Simulation summary

r2SCAN+rVV10 gives tetragonal (P42/nmc) ZrO2 co-doped with 6.25 at.% Ba and 12.5 at.% Nb (cation basis) (cell and ions relaxed to zero stress, single Zr26Nb4Ba2O64 SQS cell) (remark: the tetragonal cell is distorted, and is tetragonal only on average; the cell is held, and may deform if free) an average Born effective charge of Nb of 6.16 e, an average Born effective charge of Zr of 5.43 e, an average Born effective charge of Ba of 2.91 e and an average Born effective charge of O of -2.68 e.